## hydroxylated (001) surface of anatase TiO2, carrying 4.7 terminal OH per nm², with 4.7 HCl per nm² adsorbed, 1.28 nm² cell
RPBE//r2SCAN+rVV10 results
change in vacuum level on surface modification, aligned to the potential in the slab interior: 0.66 eV

## surface obtained from hydroxylated MgO(111) (13.1 bridging OH per nm²) by 6.6 OH-to-Cl substitutions per nm², 0.92 nm² cell
rev-vdW-DF2//r2SCAN+rVV10 results
change in vacuum level on surface modification, aligned to the potential in the slab interior: 3.56 eV

## Si0.5Ge0.5(100)-(2×1) with one H on each dimer atom, after exchanging 6.5 H per nm² for F, 1.23 nm² cell
r2SCAN+rVV10 results
remark: a rebuilt layer, which a real surface needn't reach; one random arrangement of the alloy; this method missed its lab check on level shifts
change in vacuum level on surface modification, aligned to the potential in the slab interior: 1.09 eV

## hydroxylated (111) surface of bixbyite Y2O3 with 3.1 bridging OH groups per nm², following adsorption of 4.1 HF per nm², 1.94 nm² cell
HSE06//r2SCAN+rVV10 results
change in vacuum level on surface modification, aligned to the potential in the slab interior: -0.15 eV

## rearranged F-containing amorphous Al2O3 after replacement of 1.8 O/nm² with 2 F each, 1.11 nm² cell
r2SCAN+rVV10 results
remark: a rebuilt layer, which a real surface needn't reach; one patch of a glass that a learned potential made
change in vacuum level on surface modification, aligned to the potential in the slab interior: 0.39 eV

## HCl-adsorbed AlN(10-10) (surface density 2.2 HCl nm⁻², no preadsorbed species), 0.93 nm² cell
rev-vdW-DF2//r2SCAN+rVV10 results
change in vacuum level on surface modification, aligned to the potential in the slab interior: 0.92 eV

## a rearranged form of bare β-Si3N4(0001), after replacing 4.0 N per nm² by 3 Cl each, 1.50 nm² cell
HSE06//r2SCAN+rVV10 results
remark: a rebuilt layer, which a real surface needn't reach
change in vacuum level on surface modification, aligned to the potential in the slab interior: 0.85 eV

## O-covered Ge(100) at 6.3 O atoms/nm², starting from the clean p(2×2) buckled-dimer surface, 1.28 nm² cell
RPBE//r2SCAN+rVV10 results
remark: a rebuilt layer, which a real surface needn't reach; r2SCAN+rVV10 missed its lab check on level shifts
change in vacuum level on surface modification, aligned to the potential in the slab interior: 0.44 eV

## rearranged F-containing amorphous HfO2 after replacement of 2.5 O/nm² with 2 F each, 1.20 nm² cell
rev-vdW-DF2//r2SCAN+rVV10 results
remark: a rebuilt layer, which a real surface needn't reach; one patch of a glass that a learned potential made; the slab may be too thin
change in vacuum level on surface modification, aligned to the potential in the slab interior: 0.40 eV

## (101) surface of α-cristobalite SiO2 with 4.9 single silanols per nm², after replacing 1.2 OH per nm² with F, 1.63 nm² cell
r2SCAN+rVV10 results
change in vacuum level on surface modification, aligned to the potential in the slab interior: 0.15 eV

## O-decorated MoS2 single layer, 5.7 O adatoms per nm², 1.40 nm² cell
RPBE//r2SCAN+rVV10 results
remark: a rebuilt layer, which a real surface needn't reach
change in vacuum level on surface modification, aligned to the potential in the slab interior: 1.70 eV

## hydroxylated rutile SnO2(110), with 4.7 terminal OH and 4.7 bridging OH per nm², after adsorbing 3.1 HCl per nm², 1.29 nm² cell
r2SCAN+rVV10 results
remark: sensitive to the slab's thickness
change in vacuum level on surface modification, aligned to the potential in the slab interior: 0.47 eV

## HF-adsorbed GaN(10-10) (surface density 1.0 HF nm⁻², no preadsorbed species), 0.99 nm² cell
RPBE//r2SCAN+rVV10 results
change in vacuum level on surface modification, aligned to the potential in the slab interior: 0.45 eV

## fluorinated monoclinic-phase ZrO2(-111) in a rearranged configuration carrying F, with O atoms replaced at an areal density of 2.3 nm⁻², each by 2 F, 1.33 nm² cell
rev-vdW-DF2//r2SCAN+rVV10 results
remark: a rebuilt layer, which a real surface needn't reach
change in vacuum level on surface modification, aligned to the potential in the slab interior: -0.29 eV

## amorphous InGaZnO4 with 3.4 oxygen atoms per nm² of its clean surface exchanged for bromine at 2 Br per O, 1.16 nm² cell
rev-vdW-DF2//r2SCAN+rVV10 results
remark: a rebuilt layer, which a real surface needn't reach; one patch of a glass that a learned potential made
change in vacuum level on surface modification, aligned to the potential in the slab interior: 0.13 eV

## (010)-oriented β-Ga2O3 with a hydroxylated surface (5.8 bridging and 5.8 terminal OH per nm²), treated with HCl to an adsorbed density of 2.9 nm⁻², 1.37 nm² cell
r2SCAN+rVV10 results
change in vacuum level on surface modification, aligned to the potential in the slab interior: 0.42 eV